- GaPd$_{2}$Ta (P4/mmm): r2SCAN meta-GGA ab-plane electron-phonon resistivity at room temperature 17.48 μΩ-cm, ρ$_{c}$ (phonon-limited, 300 K) 17.96 μΩ-cm, EPC constant λ 0.543, electron mean free path λ (300 K) 6.358 nm